DFT results

formula; space group; theory; E_form [eV atom⁻¹]
cubic Ca3Cl3P; -; LDA; -2.2
NaSbTe2Zr2; #166; r²SCAN; -1.0
Cu2HfZr; #99; r²SCAN; -0.1
PbZn4SSe4; R3m; r2SCAN+rVV10; -0.7